According to transition-state theory on r2SCAN+rVV10, the reaction [CO2]H* + RuO4 → [CO2]ORuO2(OH)* at a full inhibitor layer of HCOOH (bound by HCOOH + NH2* → CHO2* + NH3; 4.3 per nm²) on a-Si3N4 surface bearing 4.3 NH2 groups and 4.3 NH groups per nm² (in-plane cell area 1.16 nm², pressure of the gas 10 Pa) (remark: not checked against measurements; its edge-sharing tetrahedra may be unusually reactive; one patch of a glass that a learned potential made; the slab has a lower form; with estimated vibrations) has a log10 of the net rate per site in s⁻¹, ignoring competing reactions (150 °C) of -1.8, a log10 of the net rate per site in s⁻¹, ignoring competing reactions (250 °C) of -1.6 and a log10 of the net rate per site in s⁻¹, ignoring competing reactions (350 °C) of -1.3.
At the transition-state theory on r2SCAN+rVV10 level, the reaction Hf(NEtMe)4 → C12H31HfN4* + H* (by C-H scission; Hf(NEtMe)4 = tetrakis(ethylmethylamido)hafnium) at a full inhibitor layer of pyridine (bound by pyridine → pyridine*; 2.5 per nm²), less one molecule per cell, on bare Ru(0001) (1.57 nm² cell, gas at 10 Pa) (remark: not checked against measurements; assumes that the H is carried off; with estimated vibrations) shows a log10 of the net rate per site in s⁻¹, ignoring competing reactions (150 °C) of 3.4, a log10 of the net rate per site in s⁻¹, ignoring competing reactions (250 °C) of 1.6 and a log10 of the net rate per site in s⁻¹, ignoring competing reactions (350 °C) of 0.2.
At the transition-state theory on ωB97M-V//r2SCAN+rVV10 level, the reaction Si-H* + SiMe3(NMe2) → Si-SiMe3* + HNMe2 (SiMe3(NMe2) = (dimethylamino)trimethylsilane) on α-cristobalite SiO2(101) with 4.9 Si-H per nm² (1.63 nm² cell, gas at 10 Pa) (remark: r2SCAN+rVV10 missed its lab check on sticking probabilities; with estimated vibrations) shows a log10 of the net rate per site in s⁻¹, ignoring competing reactions (150 °C) of -21.4, a log10 of the net rate per site in s⁻¹, ignoring competing reactions (250 °C) of -17.8, a log10 of the net rate per site in s⁻¹, ignoring competing reactions (350 °C) of -15.4 and a log10 of the net rate per site in s⁻¹, ignoring competing reactions (450 °C) of -13.6.
According to transition-state theory on r2SCAN+rVV10, the reaction O-H* + MoCl5 → O-MoCl4* + HCl at a full inhibitor layer of CF3COOH (bound by CF3COOH + OH* → C2O2F3* + H2O; 3.6 per nm²) on amorphous Al2O3 film surface with an areal OH density of 7.2/nm² (in-plane cell area 1.11 nm², pressure of the gas 10 Pa) (remark: not checked against measurements; one patch of a glass that a learned potential made; the slab has a lower form; with estimated vibrations) has a log10 of the net rate per site in s⁻¹, ignoring competing reactions (250 °C) of -14.6, a log10 of the net rate per site in s⁻¹, ignoring competing reactions (400 °C) of -11.9 and a log10 of the net rate per site in s⁻¹, ignoring competing reactions (550 °C) of -10.1.
At the transition-state theory on optB88-vdW//r2SCAN+rVV10 level, the reaction RuO3(OH)* + H2 → RuHO3* + H2O on hydroxylated monoclinic ZrO2(-111), with 4.5 bridging OH per nm², carrying the product of O-H* + RuO4 → O-RuO3(OH)* (in-plane cell area 1.33 nm², pressure of the gas 10 Pa) (remark: not checked against measurements; with estimated vibrations) shows a log10 of the net rate per site in s⁻¹, ignoring competing reactions (150 °C) of -9.6, a log10 of the net rate per site in s⁻¹, ignoring competing reactions (250 °C) of -7.3, a log10 of the net rate per site in s⁻¹, ignoring competing reactions (350 °C) of -5.6 and a log10 of the net rate per site in s⁻¹, ignoring competing reactions (450 °C) of -4.5.
At the transition-state theory on rev-vdW-DF2//r2SCAN+rVV10 level, the reaction O-H* + Hf(NMe2)4 → O-Hf(NMe2)3* + HNMe2 (Hf(NMe2)4 = tetrakis(dimethylamido)hafnium) at a full inhibitor layer of (dimethylamino)trimethylsilane (bound by SiMe3(NMe2) + H* → SiC3H9* + C2H7N; 3.9 per nm²), less one molecule per cell, on amorphous Ta2O5 film surface with an areal OH density of 4.7/nm² (in-plane cell area 1.27 nm², pressure of the gas 10 Pa) (remark: not checked against measurements; an unconfirmed saddle; one patch of a glass that a learned potential made; the slab has a lower form; with estimated vibrations) shows a log10 of the net rate per site in s⁻¹, ignoring competing reactions (150 °C) of -4.7, a log10 of the net rate per site in s⁻¹, ignoring competing reactions (250 °C) of -4.9 and a log10 of the net rate per site in s⁻¹, ignoring competing reactions (350 °C) of -5.0.
At the transition-state theory on rev-vdW-DF2//r2SCAN+rVV10 level, the reaction [S]* + Mo(CO)6 → [S]Mo(CO)5* + CO at a full inhibitor layer of hexanethiol (bound by HexSH → C6H13* + S* + ½ H2; 2.6 per nm²) on bare Mo(110) surface (in-plane cell area 1.54 nm², pressure of the gas 10 Pa) (remark: not checked against measurements; an unconfirmed saddle; the separated products may be too high; with estimated vibrations) shows a log10 of the net rate per site in s⁻¹, ignoring competing reactions (150 °C) of -8.6, a log10 of the net rate per site in s⁻¹, ignoring competing reactions (250 °C) of -7.4 and a log10 of the net rate per site in s⁻¹, ignoring competing reactions (350 °C) of -6.5.
At the transition-state theory on r2SCAN+rVV10 level, the reaction [C2H6N]* + Mo(PhEt)2 → [C2H6N]Mo(PhEt)* + PhEt (Mo(PhEt)2 = bis(ethylbenzene)molybdenum) at a full inhibitor layer of bis(dimethylamino)dimethylsilane (bound by SiMe2(NMe2)2 → SiC4H12N* + C2H6N*; 1.1 per nm²) on bare TiN(100) (1.78 nm² cell, gas at 10 Pa) (remark: not checked against measurements; a structure isn't fully relaxed; from a constrained structure, not a true saddle; the true top may be higher; with estimated vibrations) shows a log10 of the net rate per site in s⁻¹, ignoring competing reactions (150 °C) of -17.3, a log10 of the net rate per site in s⁻¹, ignoring competing reactions (250 °C) of -14.4 and a log10 of the net rate per site in s⁻¹, ignoring competing reactions (350 °C) of -12.3.